Calculated properties

A nitrogen–nitrogen defect pair (NO–NO) in quartz-type germanium dioxide (charge -1, spin 1/2, about C1 symmetry, nucleus: Ge with 3 O at 1.74 to 1.77 Å and 1 N at 1.81 Å, 1.81 Å from the atom with the most spin) was studied in r2SCAN on HSE06 geometries (remark: this charge is never the stable one; the isotropic part lacks core polarization), where its isotropic hyperfine coupling A_iso of the ⁷³Ge nucleus equals 20.9 MHz and its anisotropic ⁷³Ge hyperfine coupling constant b (A∥ = a + 2b) equals 0.58 MHz.
Substitutional sodium (NaC) in cubic diamond (carbon) (net spin moment: 0 μB for charge +1, 1 μB for charge 0, metastable defect configuration for charge 0) was studied in hybrid DFT (HSE06) (remark: the spin is unsure; may be a broken-symmetry spin state; such values missed their lab check), where its reorganisation energy λ for q = +1, starting at the q = 0 equilibrium geometry equals 0.16 eV, its S (q = +1, from the q = 0 geometry) equals 4.8, its effective phonon frequency ħΩ for charge state +1 in the +1/0 configuration coordinate diagram equals 34 meV, its reorganisation energy λ for q = 0, starting at the q = +1 equilibrium geometry equals 0.13 eV, its S (q = 0, from the q = +1 geometry) equals 4.1 and its effective phonon frequency ħΩ for charge state 0 in the +1/0 configuration coordinate diagram equals 32 meV.
the cod* → cyclo[CCH2CH2CHCHCH2CH2CH]* + H* step on a Rh(100) slab (cod: 1,5-cyclooctadiene) was studied in harmonic transition-state theory on rev-vdW-DF2 (remark: this method missed its lab check on barriers), where its log₁₀ of the forward rate constant k_f (s⁻¹) at 200 °C equals 10.5, its log₁₀ of the forward rate constant k_f (s⁻¹) at 300 °C equals 10.9, its log₁₀ of the forward rate constant k_f (s⁻¹) at 400 °C equals 11.1, its log10 of the reverse rate constant in s⁻¹ at 300 °C, per site at unit coverages equals 6.5 and its log10 of the reactive uptake coefficient per gas-surface collision at T = 300 °C equals 0.0.
Within harmonic transition-state theory on r2SCAN+rVV10//rev-vdW-DF2, Al(CH3)2Cl(ads) → Al(CH3)2(ads) + Cl(ads) on Al3Ti(110) (Al termination, Br precoverage 8.6 nm⁻²) (supercell area of 1.4 nm²) (remark: the same calculation in rev-vdW-DF2 missed its lab check on clean surfaces' barriers; the layer has a lower arrangement that the search missed; the surface itself rearranges; counts from the reactant's rearranged layer; the top may be too high, as its layer is in a higher form than the reactant's; may include a further rebuilding of the surface; may be too fast, as any rise to the separated fragments isn't counted) is found to have a log10 of the reactive sticking coefficient at 300 °C, neglecting site blocking by the layer of -16.5.
Nb on Hf's site next to interstitial F in monoclinic HfO2 (space group P21/c) (charge -2, spin 1, about C1 symmetry, nucleus: Hf with 7 O at 2.00 to 2.32 Å, 3.8 Å from the atom with the most spin) was studied in hybrid DFT (HSE06) (remark: hardly checked against measurements for such a metal; the isotropic part lacks core polarization), where its hafnium-177 hyperfine interaction tensor eigenvalue closest to zero equals 4.33 MHz, its intermediate-magnitude principal value of the ¹⁷⁷Hf hyperfine tensor equals 4.83 MHz and its ¹⁷⁷Hf HFC principal value A_ii (greatest in magnitude) equals 5.53 MHz.
The reaction HF(g) → HF(surface, split or whole) on 4H-SiC(000-1):H (one H per top C atom) following adsorption of 2.0 HF per square nanometre (0.98 nm² supercell) was studied in r2SCAN+rVV10 (remark: this method missed its lab check on metals; a rebuilt layer, which a real surface needn't reach; on the hexagonally stacked one of this polytype's two terraces), where its coverage-averaged reaction energy, 0 → this coverage equals -0.93 eV and its mean energy change of the reaction on going from 1.0 nm⁻² to this coverage equals -0.91 eV.
Within harmonic transition-state theory on r2SCAN+rVV10//rev-vdW-DF2, the reaction Cu(CH3)* → Cu* + CH3* on Al/Cu-terminated η2-CuAl(001) (axes b < c < a) (remark: the same calculation in rev-vdW-DF2 missed its lab check on barriers) is found to have a log₁₀ of the forward rate constant k_f (s⁻¹) at 200 °C of 4.8, a log₁₀ of the forward rate constant k_f (s⁻¹) at 300 °C of 6.3, a log₁₀ of the forward rate constant k_f (s⁻¹) at 400 °C of 7.3 and a log10 of the reverse rate constant in s⁻¹ at 300 °C, per site at unit coverages of 8.6.
Within DFT (r2SCAN), Y on Ti's site next to interstitial H in anatase TiO2 (space group I41/amd) (charge 0, C1 but nearly Cs symmetry, atom: the defect's H, with 1 O as neighbours) is found to have a largest eigenvalue of the on-site force-constant matrix (all other atoms held fixed) of 46.2 eV/Å², an on-site force constant along the intermediate principal axis (all other atoms fixed) of 3.02 eV/Å², a smallest eigenvalue of the on-site force-constant matrix with all other atoms held fixed of 1.58 eV/Å² and a harmonic zero-point energy difference (H minus D) of 90 meV.